Simulation summary

In experiments on ZrTiO4 (Pbcn), the formation enthalpy is -2024.1 kJ/mol (298 K). Within GGA-PBE, ordered Zr₀.₅Ti₀.₅O₂ (No. 115) is found to have a formation energy per atom of -3.11 eV per atom.
Mg₂O₃Zn (No. 71) was studied in GGA-PBEsol (remark: doubtful: it includes the strain energy of another functional's geometry), where its formation energy per atom equals -2.43 eV per atom.
ordered In₀.₂₅Ga₀.₇₅S (No. 156) was studied in PBE+D3(BJ), where its formation energy per atom equals -0.67 eV per atom.
Hf4Pt3NiGe4 (R3m) was studied in MACE-MPA-0 (machine-learned potential), where its formation energy per atom equals -0.90 eV per atom.